When cleavage through a sheet of Ru on Cu sites in the (111) plane of Cu in Fm-3m (18.09 Ru per nm² or 1 per primitive cell of the plane, neutral cell, cut between atomic planes 2.06 Å apart) is calculated with r2SCAN meta-GGA, the decohesion stress at 0.25 Å opening without atomic relaxation is 23.1 GPa, the decohesion stress at 0.45 Å opening without atomic relaxation is 27.5 GPa, the decohesion stress at 0.65 Å opening without atomic relaxation is 26.1 GPa, the decohesion stress at 0.9 Å opening without atomic relaxation is 21.3 GPa, the decohesion stress at 1.4 Å opening without atomic relaxation is 11.9 GPa and the decohesion stress at 2.2 Å opening without atomic relaxation is 4.25 GPa.